DFT results

Task: estimate the RPBE//rev-vdW-DF2 result for SiClI adsorbed on Si-terminated NbSi2(10-12) (remark: the same calculation in rev-vdW-DF2 missed its lab check; some starts fell apart, so it may be short-lived).
Answer: E$_{form}$ using HCl, SiH$_{4}$, HI and H$_{2}$ gases as references -1.43 eV

Q: What does r2SCAN ΔSCF give for an O atom (neighbours Ga at 1.84 Å (which has 4 O), Ga at 1.88 Å (4 O), Zn at 1.99 Å (4 O); 2.56 Å from the defect) at an O vacancy holding one H (charge +1; as H on metal; the missing O was bonded to 1 In, 1 Ga and 1 Zn; nearest metals Zn at 1.9 Å, In at 2.1 Å, Ga at 2.7 Å, Zn at 3.4 Å and Zn at 3.4 Å) in amorphous InGaZnO$_{4}$ with a low mass density of 5.53 g cm⁻³ (remark: not checked against measurements; a learned potential made the glass; includes a lasting rearrangement of the glass; without the cell's charged background, about 0.2 eV higher per unit of positive charge)?
A: The E$_{B}$(O 1s) − ⟨E$_{B}$(O 1s, defect-free film)⟩ is 1.11 eV.

Task: estimate the transition-state theory on ωB97M-V//PBE0-D3(BJ) result for the gas-phase reaction AlEt3 → AlHEt2 + C2H4 (remark: not checked against measurements).
Answer: log10 of the high-pressure-limit rate constant in s⁻¹ at 200 °C -1.5, log10 of the high-pressure-limit rate constant in s⁻¹ at 300 °C 1.0 and log10 of the high-pressure-limit rate constant in s⁻¹ at 400 °C 2.8

Task: estimate the r2SCAN with semicore states result for a Zn atom (bonded to 4 O at 1.92 to 2.04 Å) in amorphous InGaZnO_x (In/Ga/Zn molar ratio 1/1/2) (defect-free, melt-quenched sample 1) (remark: such values missed their lab check; a learned potential made the glass).
Answer: C_Q(⁶⁷Zn) -14.9 MHz

Q: What does ωB97M-V without VV10//ωB97X-D3(BJ) give for gaseous As(CF3)3 (name: tris(trifluoromethyl)arsine)?
A: The molecular dipole moment is 1.52 D.

Task: estimate the harmonic transition-state theory on r2SCAN+rVV10//rev-vdW-DF2 result for the reaction O2* → 2 O* on Ru(0001) precovered with 2.0 tmm per nm² (1.02 nm² cell, tmm: trimethylenemethane) (remark: the same calculation in rev-vdW-DF2 missed its lab check on clean surfaces' barriers; no saddle, as the path falls straight to the products).
Answer: log10 of the reverse rate coefficient in s⁻¹ per surface site at 300 °C, for unit coverages of the reacting species -19.4

Task: estimate the r2SCAN + T-matrix and Boltzmann transport result for Sn on In's site in zinc-blende InP in F-43m (charge +1, no free-carrier scattering, 1e20 defects/cm³) (remark: this method missed its lab check on dopants that give free carriers).
Answer: κ$_{L}$ (300 K, defect mass perturbation only) 63.9 W/(m·K)

Q: What does LAK give for tetragonal Cr$_{5}$B$_{3}$ in I4/mcm, #140 (r2SCAN-relaxed structure)?
A: The Fermi velocity averaged over the Fermi surface is 3.41 ×10⁵ m/s.